First-principles data

According to HSE06 on r2SCAN geometries, an O atom (bonded to 2 In and 1 Ga; 3.67 Å from the defect) at an O vacancy holding one H (charge +1; as H on metal; the missing O was bonded to 2 Ga and 1 Zn; nearest metals Ga at 1.7 Å, Zn at 1.8 Å, Ga at 2.8 Å, Zn at 3.4 Å and Ga at 3.7 Å) in low-density amorphous structure of InGaZnO4 at 5.24 grams per cubic centimetre (remark: such values missed their lab check; a learned potential made the glass; the structure isn't a minimum in HSE06; includes a lasting rearrangement of the glass) has a quadrupole coupling C_Q of ¹⁷O of 5.25 MHz.